First-principles data

Compound; Symmetry; Case; Functional; Result
orthorhombic iridium molybdenum oxide IrMoO₅(010) surface; Amm2; slab thickness = 7.9 Å; GGA-PBE; work function 5.23 eV
monoclinic Ir-Ni-Pt-Al compound IrNi₂Pt₂Al₅; Cm; -; GGA-PBE; volume 14.9 Å³/atom
trigonal HfZr₂CN₂; P3m1; point defect V_C (q = 0), 24 atoms/cell; r2SCAN meta-GGA; density of states within about 0.4 eV of the Fermi level 0.285 states/eV per atom
monoclinic ordered Bi₂Se₀.₅S₂.₅; Pm; -; PBE+D3(BJ); mean electron effective mass 0.18 m_e